Q: What does r2SCAN+rVV10 give for single K atom on free-standing pristine h-BN monolayer (remark: this method missed its lab check)?
A: The Eb at the lowest-energy site, relative to the free atom (positive = bound) is 0.19 eV, the relative energy of the permeation transition state (reference: isolated atom) is 10.88 eV, the energy relative to bulk K at its deepest site is 0.73 eV and the energy relative to bulk K at the transition state for passing through is 11.80 eV.